DFT results

Hg4MgSTe4(100) surface (space group I-4m2), 9.1 Å thick film
functional: r2SCAN+D3(BJ)-ATM
calculated direct band gap: 0.898 eV